Calculated properties

At the r2SCAN on HSE06 geometries level, Ca on Ga's site next to Si on Ga's site in β-Ga2O3 (space group C2/m) (charge +1, spin 1/2, on the Ga site with 4 O at a mean 1.84 Å and the Ga site with 6 O at a mean 2.00 Å, about C1 symmetry, nucleus: Ga with 6 O at 1.93 to 2.06 Å, 2.06 Å from the atom with the most spin) (remark: the isotropic part lacks core polarization; in a test radical the isotropic part was over 25% off the all-electron value) shows an isotropic ⁶⁹Ga hyperfine coupling a of -45.5 MHz and an axial ⁶⁹Ga hyperfine coupling b (A∥ = a + 2b) of -0.65 MHz. According to HSE06 hybrid DFT, Li on Ga's site next to Mn on Ga's site in wurtzite GaN (space group P63mc) (charge 0, spin 1, about Cs symmetry, nucleus: Ga with 4 N at 1.92 to 2.00 Å, 3.18 Å from the atom with the most spin, mean of 2 alike) (remark: the isotropic part lacks core polarization) has an isotropic ⁶⁹Ga hyperfine coupling a of 35.1 MHz and an axial ⁶⁹Ga hyperfine coupling b (A∥ = a + 2b) of 2.07 MHz.